Computed values

| compound | symmetry | system | functional | remark | result |
|---|---|---|---|---|---|
| TiNbPd4Al2 | P-6m2 | (1+1) SL | DFT (LDA) | - | theoretical energy gap 0.00 eV |
| Au2NiRhO4 | R-3m | (1+1) SL | DFT-r2SCAN | - | D_calc 10.62 g/cm3; mean NN distance 2.016 Å; a-axis lattice constant 3.030 Å; c 36.56 Å; average distance between Rh and its 6 nearest neighbours 2.034 Å; average distance between Ni and its 6 nearest neighbours 1.995 Å |
| La2Ni2SnSiN2 | P21/m | (2+2) SL | DFT-PBEsol | - | theoretical energy gap 0.00 eV |
| TaMoRu2Si2 | Pmm2 | (1+1) SL | DFT (LDA) | doubtful: it includes the strain energy of another functional's geometry | formation enthalpy -0.45 eV atom⁻¹ |
| Zn4S2TeSe | I-4 | (1+1) SL | DFT-HSE06 | - | formation enthalpy -0.81 eV atom⁻¹ |
| W8CoNi | P4/n | (2+2) SL | PET-OMat-S (machine-learned potential) | - | modulus of rigidity (Hill average) 83.08 GPa; VRH-averaged elastic modulus E 225.2 GPa; isotropic Poisson ratio (VRH) 0.355; longitudinal sound velocity v_l (polycrystalline) 4.628 km s⁻¹; v_t (polycrystal) 2.192 km s⁻¹; Debye temperature (elastic) 296.1 K |
| CrTi2HfC2N2 | Cm | (4+4) SL | DFT-PBEsol | - | electronic DOS in a window of about ±0.4 eV centered on the Fermi energy 0.351 states/eV per atom; spin polarization around the Fermi energy 0.32 %; maximum site-projected spin moment 1.857 μB |
| KGdSe2 | R-3m | - | DFT-HSE06 | doubtful: the k-points may have missed a band edge, or a crossing of bands | theoretical energy gap 2.56 eV |
| Be8CoIrAl2 | P-4m2 | (1+1) SL | PET-OMat-S (machine-learned potential) | - | bulk modulus B 170 GPa |
| Ti4Co | I4/m | - | DFT-PBEsol | - | mean atomic volume 14.8 A^3/atom |
| SrAsH | R3m | - | DFT-r2SCAN | - | hole eff. mass (directional harmonic avg.) 0.291 m_0; modulus of rigidity (Hill average) 23.11 GPa; VRH-averaged elastic modulus E 57.30 GPa; elastic stiffness coefficient c11 68.46 GPa; elastic stiffness coefficient c12 24.13 GPa; elastic stiffness coefficient c13 22.08 GPa |
| V2CoNiSi2 | P-3m1 | (2+2) SL | DFT-HSE06 | - | theoretical energy gap 0.00 eV |
| Ba3PtPd4Au4 | P2 | (2+2) SL | PET-OMat-S (machine-learned potential) | - | mean atomic volume 22.2 A^3/atom |
| Y2SiGe | Amm2 | (1+1) SL | mBEEF | - | mean atomic volume 22.1 A^3/atom |
| Sr2MgZnP2F2 | P-4m2 | (1+1) SL | DFT-r2SCAN | doubtful | hole eff. mass (directional harmonic avg.) 0.537 m_0 |
| HfTiInGa | P4mm | - | DFT-HSE06 | - | electronic DOS in a window of about ±0.4 eV centered on the Fermi energy 0.500 states/eV per atom |
| IrGeP | Pmn21 | - | mBEEF | - | mean atomic volume 15.4 A^3/atom |
| Zn2SeS | P4/mmm | (1+1) SL | r²SCAN+D3(BJ) | - | electronic DOS in a window of about ±0.4 eV centered on the Fermi energy 0.245 states/eV per atom |
| CoCu3 | I4/mmm | - | DFT-PBEsol | - | theoretical energy gap 0.00 eV |
| VCrPt2 | P4/mmm | (3+3) SL | DFT-PBEsol | - | magnetic moment per atom 0.20 Bohr magnetons per atom |
| Ta6FeRu | C2/m | (2+2) SL | DFT-r2SCAN | - | formation enthalpy -0.07 eV atom⁻¹ |
| Sr4GeSi3 | Pmm2 | - | SCAN | - | electronic DOS in a window of about ±0.4 eV centered on the Fermi energy 0.344 states/eV per atom |
| Ta8MnFeP2 | P422 | 1 + 1 superlattice | MS0 | doubtful: it includes the strain energy of another functional's geometry | formation enthalpy -0.31 eV atom⁻¹ |
| GeSb2Se4 | - | 2D form, double layer, interlayer rotation 180°, Se at the Ge top site | rev-vdW-DF2 | - | theoretical energy gap 0.00 eV |